{"formula": "Ti3Cu2Al2", "sg": "I4mm", "xc": "MACE-MPA-0 (machine-learned potential)", "remark": "without LO-TO splitting", "top zone-centre optical mode [cm⁻¹]": 278}
{"formula": "TiCuSb", "sg": "P6_3/mmc", "xc": "SevenNet-l3i5 (machine-learned potential)", "remark": "without LO-TO splitting", "top zone-centre optical mode [cm⁻¹]": 200}